crystal, symmetry, system, theory, mean dopant-site bond length (CN = 11) [Å], atomic volume change ΔΩ/Ω0 [%]
AgCuAl₃, "P3m1, #156", "lead-for-silver substitution (site 3 of 3), on 1 of 9 sublattice sites", DFT-PBEsol, 3.115, 2.565
monoclinic sodium hydroxide, -, "barium-for-sodium substitution, 12.5% Ba doping", DFT-r2SCAN, 2.896, 42.68